PET-MAD-S 1.6 (machine-learned potential) predicts that LaScS3 (Pnma) has a cell volume per atom of 23.0 Å³ per atom.